DFT results

Calculations on the aqueous cleavage of the Si-As bond of Si(OH)3-AsH2 (a cluster model of arsenic-doped silicon) by HF (plus 3 explicit H2O, etchant conc. 1 M, proceeding associatively) with ωB97M-V/SMD//B3LYP-D4 (remark: this method missed its lab check) yield an E<sub>el</sub>(reactant complex) − E<sub>el</sub>(separated reactants) of -31.0 kJ mol⁻¹, an electronic energy of the first transition state (Si-F bond formation) relative to the separated reactants of -3.0 kJ mol⁻¹, an electronic energy of adduct IM1 with respect to the separated reactants of -32.9 kJ mol⁻¹, a TS2 electronic energy (Si-As bond breaks, vs. free reactants) of -10.2 kJ mol⁻¹, an electronic energy change from the isolated reactants to the second intermediate (bond cleaved, center bearing a new group) of -21.3 kJ mol⁻¹ and an E<sub>rel</sub> of TS3 (2 H transfers, electronic energy, zero at isolated reactants) of -18.4 kJ mol⁻¹. Calculations on single In atom on freestanding pristine monolayer 1T-SnS<sub>2</sub> with HSE06+rVV10 on r²SCAN+rVV10 geometries (remark: the same calculation in r2SCAN+rVV10 missed its lab check) yield a binding strength at the deepest site, measured from the isolated atom (positive if bound) of 2.42 eV. Calculations on dissociation of adsorbed SiBr<sub>2</sub>Cl into SiBr<sub>2</sub>* and Cl* on Si-terminated Mo<sub>5</sub>Si<sub>3</sub>(110) with r²SCAN+rVV10//rev-vdW-DF2 (remark: the same calculation in rev-vdW-DF2 missed its lab check; further bonds break past the saddle) yield a reaction barrier measured from the adsorbed reactant of 0.41 eV. With r²SCAN+rVV10, we obtain for t-phase Hf<sub>0.5</sub>Zr<sub>0.5</sub>O<sub>2</sub> (P42/nmc) with 3.12% Sr (cation-site basis) and 1.56% compensating O vacancies (O-site basis) (coherent with the (111) plane of the polar phase at +2% biaxial strain, in its own most stable orientation, one SQS supercell (Zr<sub>16</sub>Hf<sub>15</sub>SrO<sub>63</sub>)) (remark: not checked against measurements; the tetragonal cell is distorted, and is tetragonal only on average) a mean high-frequency relative permittivity of 4.84. With transition-state theory on r²SCAN+rVV10, we obtain for butanethiol adsorbed on Si(110), with one H on each top Si atom (1.25 nm² cell, gas at 10 Pa) (remark: not checked against measurements) a log10 θ<sub>mol</sub>,eq (fractional, non-reactive) at 250 °C of -9.4. With transition-state theory on ωB97M-V//r²SCAN+rVV10, we obtain for the reaction O-H* + Ru(cymene)(chd) → O-Ru(chd)(cymene·H)* (Ru(cymene)(chd) = (1,3-cyclohexadiene)(p-cymene)ruthenium) at a full inhibitor layer of acetic acid (bound by AcOH + OH* → C2H3O2* + H2O; 0.7 per nm²) on methylated amorphous SiO<sub>2</sub> with 2.8 × 10¹⁴ Si-CH<sub>3</sub>/cm² and 1.4 × 10¹⁴ OH/cm² (SiOCH model) (1.45 nm² surface unit cell, gas-phase pressure of 10 Pa) (remark: not checked against measurements; an unconfirmed saddle; one patch of a glass that a learned potential made; the product can fall back, so it assumes a further step that takes 1 s; the slab may have a lower form; with estimated vibrations) a log10 of the site-normalised net rate (s⁻¹) at 150 °C, parallel reactions not considered of -26.8, a log10 of the site-normalised net rate (s⁻¹) at 250 °C, parallel reactions not considered of -24.8 and a log10 of the site-normalised net rate (s⁻¹) at 350 °C, parallel reactions not considered of -23.4. Calculations on a Ga atom (bonded to 5 O; 3.85 Å from the defect) at interstitial H (charge +1; as a hydroxyl; nearest metals Ga at 2.4 Å, In at 2.7 Å, Ga at 2.8 Å, Zn at 2.9 Å and In at 3.5 Å) in low-density non-crystalline InGaZnO<sub>4</sub> (mass density 5.53 g/cm³) with r2SCAN (remark: such values missed their lab check; a learned potential made the glass) yield a ⁷¹Ga quadrupole coupling constant (C_Q) of 8.9 MHz and a quadrupolar asymmetry of 0.88. Calculations on the V<sub>O</sub>–V<sub>Ge</sub> pair in rutile germanium dioxide (charge -1, spin 1/2, about Cs symmetry, nucleus: Ge with 6 O at 1.75 to 1.99 Å, 4.3 Å from the atom with the most spin) with HSE06 (remark: the isotropic part lacks core polarization) yield an isotropic ⁷³Ge hyperfine constant of 1.32 MHz and an anisotropic ⁷³Ge hyperfine coupling constant b (A∥ = a + 2b) of 0.01 MHz. Calculations on an O atom (bonded to 3 Ga at 1.89 to 1.91 Å) (the higher in coupling of 2 such) in a-In-Ga-O (cation ratio In:Ga = 1:5) (sample 1, generated by quenching, no defect introduced) with HSE06 on r²SCAN geometries (remark: such values missed their lab check; a learned potential made the glass) yield a ¹⁷O quadrupolar coupling constant C_Q of 6.21 MHz. Calculations on one NO molecule in amorphous SiN:H containing 20 at.% hydrogen (modeled as Si<sub>44</sub>N<sub>62</sub>H<sub>26</sub>) (saddle point at a single cell's diffusion bottleneck, whose center is 1.8 Å from the closest atom of the guest-free glass, closest contact d(O–H) = 2.03 Å) with r²SCAN+rVV10 (remark: the glass is a bond-switching model; bonds of the glass change; the search can miss sites where the gas takes an electron or reacts; for the intact gas, which may also react with the glass; the gas reacts beyond the saddle) yield a molecular Bader charge of -0.21 e, an on-molecule spin as a fraction of the free-molecule spin (S/S<sub>free</sub>) of 0.90, a molecular bond length d of 1.177 angstrom, a largest single-atom displacement of the glass network of 0.70 angstrom and a strain energy stored in the glass of 1.12 eV. Calculations on t-phase ZrO<sub>2</sub> (P42/nmc) with 6.25% Fe (cation-site basis) and 1.56% compensating O vacancies (O-site basis) (zero pressure, one Zr<sub>30</sub>Fe<sub>2</sub>O<sub>63</sub> SQS) with r²SCAN+rVV10 (remark: the cell is held, and may deform if free) yield a ⟨Z*⟩ of Fe of 3.56 e, a ⟨Z*⟩ of Zr of 5.43 e and a ⟨Z*⟩ of O of -2.70 e. Calculations on wurtzite Al0.75Sc0.25N with Gd on 8.33% of the cation sites (stress-free, one quasi-random Al32Sc12Gd4N48 cell, uniform polarization reversal through the layered hexagonal structure) with PBEsol (remark: not checked against measurements) yield a polarisation switching barrier of 102.9 meV per formula unit and an energy of the switched state relative to the initial state, with the dopant sites unchanged of 13.8 meV per formula unit. With r²SCAN+rVV10, we obtain for Ba-doped polar orthorhombic ZrO<sub>2</sub> (Pca2₁) with Ba on 3.12% of cation sites and charge-compensating vacancies on 1.56% of O sites (coherently strained (001) film, -3% biaxial, disorder represented by one Zr<sub>31</sub>BaO<sub>63</sub> quasirandom cell, single ferroelectric domain, 1-axis long, 3-axis parallel to the fluorite-referenced polarization) (remark: not checked against measurements) an elastic stiffness C<sub>44</sub> of 90 GPa, an elastic stiffness C<sub>55</sub> of 98 GPa and an elastic stiffness C<sub>66</sub> of 139 GPa. With HSE06 on r²SCAN geometries, we obtain for a Ga atom (bonded to 4 O at 1.81 to 1.88 Å) (the higher in coupling of 2 such) in amorphous indium gallium zinc oxide with an atomic ratio of In:Ga:Zn = 4:1:1 (sample 2, generated by quenching, no defect introduced) (remark: such values missed their lab check; a learned potential made the glass) a ⁷¹Ga quadrupole coupling constant (C_Q) of 15.1 MHz. Calculations on the NiSi(010) surface step CH<sub>3</sub>CH(CH)NCHCH(ad) → CH<sub>3</sub>C(CH)NCHCH(ad) + H(ad) (Ni/Si-terminated, cell edges b < a < c) with harmonic transition-state theory on rev-vdW-DF2 (remark: this method missed its lab check on barriers) yield a log10 of the forward rate constant in s⁻¹ at 200 °C of 5.3, a log10 of the forward rate constant in s⁻¹ at 300 °C of 6.6, a log10 of the forward rate constant in s⁻¹ at 400 °C of 7.6 and a 300 °C reverse rate constant per site at unit coverages, log10(k/s⁻¹) of 3.6. Calculations on the reaction H* + H* → H2(g) (recombinative desorption) at the two atoms of one dimer (Si-H and Sn-H) on otherwise uncovered silicon (001) surface with 2×1 periodicity (periodic surface cell, 2.36 nm²) with transition-state theory on RPBE//r²SCAN+rVV10 (remark: r2SCAN+rVV10 missed its lab check on barriers; the surface rearranged as it relaxed) yield a log10 of k in 1/s for the activated step at a temperature of 400 °C of 3.3, a log10 of k in 1/s for the activated step at a temperature of 600 °C of 5.7, a log10 of k in 1/s for the activated step at a temperature of 800 °C of 7.1 and a log10 of k in 1/s for the activated step at a temperature of 1000 °C of 8.2. With transition-state theory on rev-vdW-DF2//r²SCAN+rVV10, we obtain for the reaction (O)2Zr(C5H5)(NMe2)* + H2O → (O)2Zr(C5H5)(OH)* + HNMe2 (co-reactant's ligand exchange; following O-H* + ZrCp(NMe2)3 → O-Zr(C5H5)(NMe2)2* + HNMe2 and then O-H* + O-Zr(C5H5)(NMe2)2* → (O)2Zr(C5H5)(NMe2)* + HNMe2; the grafted Zr is bonded to three O of the surface) on hydroxylated monoclinic ZrO<sub>2</sub>(-111) with 4.5 bridging OH/nm² (periodic surface cell, 1.33 nm²) (remark: r2SCAN+rVV10 missed its lab check on barriers) a lg(r/s⁻¹) per free surface site, gas → TS, 1 Torr, 200 °C of 4.2, a lg(r/s⁻¹) per free surface site, gas → TS, 1 Torr, 300 °C of 3.9, a lg(r/s⁻¹) per free surface site, gas → TS, 1 Torr, 400 °C of 3.7, a log10 k (s⁻¹) for barrier crossing from the adsorbed state, 100 °C of 2.8, a log10 k (s⁻¹) for barrier crossing from the adsorbed state, 200 °C of 5.1 and a log10 k (s⁻¹) for barrier crossing from the adsorbed state, 300 °C of 6.5. With r2SCAN, we obtain for an O atom (bonded to 1 Ga and 3 Zn at 1.86 to 2.14 Å) in amorphous indium gallium zinc oxide with an atomic ratio of In:Ga:Zn = 2:1:3 (sample 1, generated by quenching, no defect introduced) (remark: such values missed their lab check; a learned potential made the glass) a ¹⁷O quadrupolar coupling constant C_Q of -3.37 MHz and a quadrupolar asymmetry of 0.75. With PBEsol on HSE06 geometries, we obtain for O on C's site next to interstitial H in 4H-SiC (P63mc) (4H polytype, charge 0, spin 1/2, on the quasi-cubic site of C, about C1 symmetry, nucleus: Si with 4 C at 1.88 to 1.89 Å, 3.05 Å from the atom with the most spin) (remark: this charge is never the stable one; rough, as it's sensitive to the k-mesh; the isotropic part lacks core polarization) an isotropic ²⁹Si hyperfine parameter A<sub>iso</sub> of -38.9 MHz and a ²⁹Si dipolar hyperfine coupling T (A∥ = a<sub>iso</sub> + 2T) of -0.60 MHz. With transition-state theory on r²SCAN+rVV10, we obtain for HfCl4 adsorbed on a full inhibitor layer of pyridine (bound by pyridine → C5H4N* + ½ H2; 4.6 per nm²) on clean Mo(110) surface (simulation cell cross-section 1.54 nm²) (remark: not checked against measurements; with estimated vibrations) a log10 of the rate coefficient for molecular desorption in s⁻¹ at 150 °C of 12.7. With ωB97M-V//ωB97X-D3(BJ), we obtain for gaseous Ge(OH)4 (name: tetrahydroxygermane) an energy of the relaxed cation relative to the cation at the neutral geometry of -0.97 eV. Calculations on the gas-phase ion-pair formation e⁻ + HfCpCl → HfCl⁺ + Cp⁻ + e⁻ with PBE0-D3(BJ)//ωB97X-D3(BJ) (remark: not checked against measurements; a ground state's spin is unsure) yield an E<sub>th</sub> (thermochemical, 0 K) of 9.88 eV. Calculations on an O atom (bonded to 4 Zn; 2.72 Å from the defect) at an O vacancy (charge 0; the missing O was bonded to 1 In and 3 Zn; nearest metals Zn at 1.6 Å, Zn at 1.8 Å, In at 1.9 Å, Zn at 3.1 Å and Zn at 3.2 Å) in amorphous In-Zn oxide (In:Zn = 1:3) with r2SCAN (remark: not checked against measurements; a learned potential made the glass; it may ionize in a larger cell; with the core hole its sign may differ) yield an O 1s BE shift (initial state only) vs. mean O BE of the defect-free film of 0.03 eV and an O 1s BE shift (initial state only, same atom, defective minus pristine) of 0.16 eV. Calculations on silicon diffusion by exchange with a vacancy in zirconium (Zr) (P6<sub>3</sub>/mmc, hexagonal) (on the Zr sublattice, in a pair with one Zr vacancy) with RPBE on r²SCAN geometries (remark: the same calculation in r2SCAN missed its lab check on differences between solutes) yield an intrinsic diffusion activation energy (equilibrium vacancies) of 3.06 eV and a diffusion activation energy at constant vacancy concentration of 1.01 eV.